Computed values

BaCa3Ge2 [Pmc21] | SevenNet-l3i5 (machine-learned potential) (remark: without LO-TO splitting) | highest-frequency Γ mode without LO–TO splitting: 185 cm-1
CsReCl<sub>6</sub> [R-3, #148] | PET-OMat-S (machine-learned potential) (remark: without LO-TO splitting) | highest-frequency Γ mode without LO–TO splitting: 360 cm-1